PBE run on niobium(IV) oxide in C2/m, (100) facet, 6.2 Å thick film finished: specific surface energy = 1.2 J/m²
MACE-MPA-0 (machine-learned potential) run on RuCo in P2/m, (001) facet, 6.4 Å thick film finished: specific surface energy = 2.2 J/m²
vdW-DF-C09 run on Ta2VC3 in P-3m1, (10-10) facet, 5.4 Å thick film (remark: doubtful: it includes the strain energy of another functional's geometry) finished: specific surface energy = 3.9 J/m²
vdW-DF-C09 run on Ba3GaN3 in P6_3/m, (0001) facet, 5.7 Å thick film (remark: doubtful: it includes the strain energy of another functional's geometry) finished: specific surface energy = 0.6 J/m²
MACE-MPA-0 (machine-learned potential) run on HfTiGe2Si2 in F222, (110) facet, 6.5 Å thick film finished: specific surface energy = 1.5 J/m²
PET-OMat-S (machine-learned potential) run on B2 FeCo, (110) facet, 7.9 Å thick film finished: specific surface energy = 2.3 J/m²
PET-OMat-S (machine-learned potential) run on ordered In0.2Al0.8Sb in Imm2, (100) facet, 6.7 Å thick film finished: specific surface energy = 0.5 J/m²
PBEsol run on ordered Ga0.2Al0.8Sb in Imm2, (010) facet, 10.9 Å thick film finished: specific surface energy = 0.6 J/m²
AM05 run on SrCaCd4Sb4 in C2/m, (010) facet, 9.4 Å thick film (remark: doubtful: it includes the strain energy of another functional's geometry) finished: specific surface energy = 0.5 J/m²
PBEsol run on TaRe2 in I4/mmm, (110) facet, 8.9 Å thick film finished: specific surface energy = 3.0 J/m²
PBE run on ordered TiSe0.5S0.5 in Imm2, (100) facet, 5.0 Å thick film finished: specific surface energy = 1.2 J/m²
r²SCAN run on Li2Mg in Cmcm, (100) facet, 9.8 Å thick film finished: specific surface energy = 0.6 J/m²
MACE-MPA-0+D3(BJ) (machine-learned potential) run on wurtzite AlN in P63mc, (10-10) surface, 10.8 Å film finished: specific surface energy = 2.5 J/m²
PBEsol run on PdNi2 in C2/c, (001) facet, 6.3 Å thick film finished: specific surface energy = 1.9 J/m²
PBE run on m-zirconium oxide, (010) facet, 5.2 Å thick film finished: specific surface energy = 2.2 J/m²; vs experiment: ZrO2 (monoclinic, P21/c): mean surface energy 3.4 J/m² (surface enthalpy, anhydrous surface, averaged over facets, calorimetry on nanoparticles)
PBEsol run on Ni2InSb in Pmn2_1, (100) facet, 3.8 Å thick film finished: specific surface energy = 1.1 J/m²